r2SCAN+rVV10 run on clean Rh(111), surface Rh atom (bonded to 9 Rh, and to C of the adsorbate; level with the adsorbate-free surface's top heavy atom) beside intact adsorbed RuCp2, coverage 1.01 per nm² (remark: partly dissociated, with a bond stretched by over 18%; at best metastable, as a reacted form is lower) finished: shortest bond length Rh-Rh = 2.65 Å, longest bond length Rh-Rh = 2.73 Å, bond length Rh-C (to the adsorbate) = 2.06 Å